ZnO (P63mc) with Sn on 2.08% of the Zn sites (8.8×10²⁰ cm⁻³), periodic array of neutral dopants, at the undoped r2SCAN lattice, no spin-orbit coupling by r²SCAN (remark: not checked against measurements) => shift of the valence band edge on doping (aligned at the host's cores) -0.012 eV, spectral weight kept by the valence band edge 95 %, share of the valence band edge on Sn 0.0 %
Ta-doped SnO2 (P42/mnm, 3.12% of Sn sites substituted, 8.6×10²⁰ cm⁻³), periodic neutral impurities, r2SCAN lattice of the undoped host, spin-orbit coupling neglected by LAK on r²SCAN geometries (remark: not checked against measurements) => shift of the valence band edge on doping (aligned at the host's cores) -0.033 eV, spectral weight kept by the valence band edge 98 %, share of the valence band edge on Ta 0.0 %, shift of the conduction band edge on doping (aligned at the host's cores) 0.047 eV, spectral weight kept by the conduction band edge 98 %, share of the conduction band edge on Ta 0.9 %